Calculated properties

With RPBE ΔSCF on r²SCAN+rVV10 geometries, we obtain for a C atom (bonded to 3 H and Si; C-Si 1.86 Å; one of 4 alike) of intact adsorbed SiMe3(NHSiMe3) on Ru(0001)-p(2×2)-O (θ = 1/4, hcp sites) (θ = 0.99 nm⁻²) (remark: its lab check passed, but had no case like this; the hole is probably overscreened in this small cell) a core-level C 1s binding energy (from the Fermi level, calibrated to one measured line) of 284.22 eV.